formula  symmetry  case  method  result  measured
In2AsSb  P3m1  +1.5% uniaxial strain along [0001]  PBE  lattice constant a 4.497 Å; lattice constant c 7.534 Å; density 5.365 g/cm³; mean distance to the nearest neighbour 2.737 Å; shortest distance from As to its first shell of neighbours 2.700 Å; longest distance from As to its first shell of neighbours 2.734 Å  -
CoPt  P6_3/mmc  spins ferromagnetic  PBEsol  lattice constant a 2.675 Å; lattice constant c 8.429 Å; density 16.15 g/cm³; mean distance to the nearest neighbour 2.613 Å  CoPt (phase not stated): density = 15.7 g/cm³ (X-ray density)
HfSe8Sn2Zr  -  2D sheet, -1.2% uniaxial strain along a shortest lattice vector  PBEsol  lattice constant a 7.386 Å; lattice constant b 13.31 Å; mean distance to the nearest neighbour 2.669 Å; height between the outermost atoms 3.194 Å; shortest distance from Hf to its first shell of neighbours 2.651 Å; longest distance from Hf to its first shell of neighbours 2.696 Å  -
GeSbScSe2Te2  I-4m2  -  r2SCAN  lattice constant a 5.769 Å; lattice constant c 11.80 Å; density 5.517 g/cm³; mean distance to the nearest neighbour 2.828 Å; shortest distance from Se to its first shell of neighbours 2.748 Å; longest distance from Se to its first shell of neighbours 2.891 Å  -